Task: estimate the DFT-LDA result for wurtzite CdSe (remark: without LO-TO splitting).
Answer: top zone-centre optical mode 192 cm-1

Q: What does r2SCAN meta-GGA give for hcp Tl (under biaxial strain of +1% in the (0001) plane) (remark: doubtful: the k-mesh, or the interpolation on it, may be too coarse; without LO-TO splitting)?
A: The top zone-centre optical mode is 84 cm-1.

Q: What does DFT (PBEsol) give for AgW2 [Fmmm] (remark: without LO-TO splitting)?
A: The top zone-centre optical mode is 182 cm-1.

Task: estimate the SevenNet-l3i5 (machine-learned potential) result for Pb3Sn3Si2 [P3m1] (remark: without LO-TO splitting).
Answer: top zone-centre optical mode 293 cm-1